| formula | space group | case | theory | remark | result | measured |
|---|---|---|---|---|---|---|
| SiGeO4(010) surface | Cmmm | 15.5 Å thick | LAK | - | ionization potential 8.1 eV | - |
| wurtzite magnesium oxide(11-20) surface | P6_3mc | 9.9 Å thick | revPBE+D3(BJ) | doubtful: it includes the strain energy of another functional's geometry | surface energy 2.0 J/m2 | MgO (Fm-3m): mean surface energy 1 J/m² (298 K) |
| Sc3InAl2N6 | C2 | neutral Sc-on-Al antisite (ScAl) (site 2 of 2), 36-atom cell, chemical potentials of the pure elements | DFT (r2SCAN) | - | formation energy -1.6 eV | - |
| MgCd2ZnTe2Se2 | P1 | - | MACE-MPA-0 (machine-learned potential) | - | shear modulus (Hill average) 15.69 GPa; Young's modulus (Hill average) 41.67 GPa; highest zone-centre vibration of the computed cell 256.3 cm⁻¹; energy of mixing from MgCd2ZnTe4 and MgCd2ZnSe4 in the I-4 structure 8.183 meV/atom; Poisson's ratio (Hill average) 0.328; longitudinal speed of sound in a polycrystal 3.537 km/s | - |